formula & symmetry & case & method & slab thickness between the outermost non-H nuclei [Å] & shortest distance between non-H atoms [Å] \\
\hline
Si & Ia-3 & (001) surface, 13.3 Å film, hydrogen-capped & DFT (PBE) & 11.14 & 2.321 \\
germanium (111) surface & - & 13.0 Å film, hydrogen-capped & DFT-LDA & 10.46 & 2.426 \\
zinc-blende SiGe (110) surface & F-43m, no. 216 & 13.7 Å film, hydrogen-capped & DFT (PBEsol) & 11.70 & 2.383 \\
3C-silicon carbide (110) surface & F-43m, no. 216 & 10.8 Å film, hydrogen-capped & DFT (PBE) & 9.258 & 1.874 \\